Computed values

Crystal  Space group  Functional  Interband ε2 (0.5 eV)  Interband ε2 (0.75 eV)  Interband ε2 (1 eV)  Interband ε2 (1.25 eV)  Interband ε2 (1.5 eV)  Interband ε2 (2 eV)
Ba2PdRh3Sn4  P-4m2  DFT (r2SCAN)  70  52  32  22  15  10